Computed values

hexagonal CGaOY in P6<sub>3</sub>mc
functional: r2SCAN meta-GGA
static dielectric constant κ: 18.7

orthorhombic Ba<sub>2</sub>H<sub>2</sub>Se in Fmmm
functional: r2SCAN meta-GGA
static dielectric constant κ: 12.9

orthorhombic BeS<sub>2</sub>Zn in Pmn2<sub>1</sub>
functional: DFT (PBEsol)
static dielectric constant κ: 8.3

tetragonal HgMg<sub>2</sub>Se<sub>5</sub>Zn<sub>2</sub> in I-4m2, at 1 GPa
functional: DFT (PBEsol)
remark: doubtful
static dielectric constant κ: 11.0

monoclinic MgSSeTeZn<sub>2</sub> in C2
functional: DFT (PBEsol)
static dielectric constant κ: 9.6

orthorhombic Br2F2KRb in Cmcm, (100) in-plane biaxial strain of +1.5%
functional: DFT (PBEsol)
static dielectric constant κ: 10.5

cubic HfK<sub>2</sub>O<sub>6</sub>Te in Fm-3m, -1.2% uniaxial strain along [001]
functional: r2SCAN+D3(BJ)
static dielectric constant κ: 15.1

rhombohedral Mg<sub>3</sub>Se<sub>2</sub>Te<sub>3</sub>Zn<sub>2</sub> in R3m
functional: r2SCAN meta-GGA
static dielectric constant κ: 8.7

trigonal CaINSr in P-3m1
functional: SG4
static dielectric constant κ: 15.4

tetragonal K<sub>2</sub>SiTe<sub>4</sub>Zn in I-42m
functional: N12
remark: doubtful
static dielectric constant κ: 10.5

tetragonal AlBO<sub>4</sub>Zn in I-4, -1.6% biaxial strain in the (001) plane
functional: r2SCAN meta-GGA
static dielectric constant κ: 6.6

KNa2InCl6 in R-3
functional: DFT (PBEsol)
static dielectric constant κ: 6.2

triclinic CsKSSb<sub>2</sub>Se<sub>3</sub> in P1, -2.25% biaxial strain in the (001) plane, other dimensions held
functional: r2SCAN meta-GGA
static dielectric constant κ: 16.2

GaAl2P3 in Imm2, +2% uniaxial strain along [100]
functional: DFT (PBEsol)
static dielectric constant κ: 11.3

cubic F<sub>6</sub>TiZn in Fm-3m
functional: r2SCAN meta-GGA
static dielectric constant κ: 7.8

NaHS in I4/m, +1.2% biaxial strain in the (001) plane
functional: r2SCAN meta-GGA
static dielectric constant κ: 9.2

monoclinic BaFMgO<sub>4</sub>P in C2/c
functional: DFT (PBEsol)
static dielectric constant κ: 18.0

triclinic AsNa<sub>2</sub>PS<sub>4</sub> in P1
functional: r2SCAN+D3(BJ)
static dielectric constant κ: 7.6

AgInC4N4 in P-43m
functional: DFT (PBEsol)
static dielectric constant κ: 3.1

cubic MgTe in F-43m, +2% uniaxial strain along [001], other dimensions held
functional: PBEsol+D3(BJ)-ATM
static dielectric constant κ: 7.9
experimental value: unstrained MgTe (β, wurtzite, P63mc): static permittivity = 6.1

rhombohedral Na<sub>2</sub>O<sub>6</sub>SiTe in R3
functional: r2SCAN meta-GGA
static dielectric constant κ: 7.3

monoclinic ordered Mg<sub>0.8</sub>Zn<sub>0.2</sub>O in C2/m
functional: DFT (PBEsol)
static dielectric constant κ: 12.1

rhombohedral GaO<sub>3</sub>Sb in R3m
functional: DFT (PBEsol)
static dielectric constant κ: 16.5

zinc blende SeZn
functional: r2SCAN+D3(BJ)-ATM
static dielectric constant κ: 9.3
experimental value: static permittivity = 9.2 (300 K)